Simulation summary

We ran HSE06 on AuAgBeSiS4 in I-4 and found that its theoretical band gap is 2.82 eV. We ran SevenNet-0 (machine-learned potential) on AgNi3Co2 in P4/mmm ((001)-plane biaxial strain: +0.75%) (remark: without LO-TO splitting) and found that its highest zone-center phonon frequency is 266 cm-1. When NiTeO in P4/nmm is calculated with PBEsol+U+SOC (remark: doubtful: a missing or small moment may come from starting with too little spin, or none), the density of states within about 0.4 eV of the Fermi level is 0.623 states/eV per atom. We ran HSE06 on Al2Mg6La in P4/mmm and found that its formation energy is -0.18 eV/atom. When TlRh2CaGe in I4mm (external pressure of 5 GPa) is calculated with PBEsol+DMFT, the theoretical band gap is 0.00 eV. We ran PBEsol+DMFT on RhMn3As in P-4m2 and found that its largest lasting moment of a d shell in the paramagnet is 3.267 μB and its largest instantaneous moment of a d shell is 3.511 μB. When Rb4BeP2 in R-3m is calculated with r²SCAN, the lattice constant a is 5.827 Å, the lattice constant c is 25.89 Å, the density is 2.701 g/cm³ and the mean distance to the nearest neighbour is 2.826 Å. We ran SG4 on La3O4Cl in P4/mmm (remark: doubtful) and found that its hole mass (harmonic mean over directions) is 1.880 m_e. We ran PET-MAD-S 1.6 (machine-learned potential) on omega-titanium (uniaxially strained by +2.4% along [1-100]) and found that its energy relative to the unstrained cell is 4.300 meV/atom and its uniaxial stress, positive in tension is 3.325 GPa. We ran PET-OMat-S (machine-learned potential) on Ga3MgCa in I-4m2 and found that its formation energy is -0.37 eV/atom. When Sr2AlO4 in I4/mmm is calculated with TPSS (remark: doubtful: the average over energy may be far from the value at the Fermi level itself, and can even change the other way), the density of states within about 0.2 eV of the Fermi level is 1.020 states/eV per atom. When Cu3Ti3SiGe2 in P-62m (using the Sc3Cu3SiGe2 cell parameters) is calculated with HSE06, the density of states within about 0.2 eV of the Fermi level is 0.683 states/eV per atom. We ran PBEsol on NiWTa2 in P4/mmm and found that its density of states within about 0.2 eV of the Fermi level is 0.940 states/eV per atom, its mean Fermi velocity is 3.243 10⁵ m/s, its shear modulus (Hill average) is 66.71 GPa, its Young's modulus (Hill average) is 183.1 GPa, its elastic constant C11 is 356.2 GPa and its elastic constant C12 is 208.9 GPa. We ran HSE06 on AlInBeS4 in I-4 (remark: doubtful) and found that its hole mass (harmonic mean over directions) is 0.590 m_e. We ran r²SCAN+rVV10 on Mn3HgSTe3 in Amm2 (remark: not the ground state) and found that its net magnetic moment is 1.87 μB/atom. We ran optPBE-vdW on CuCo2Hf in P4/mmm and found that its longitudinal speed of sound in a polycrystal is 4.958 km/s, its transverse speed of sound in a polycrystal is 2.674 km/s and its elastic Debye temperature is 376.3 K.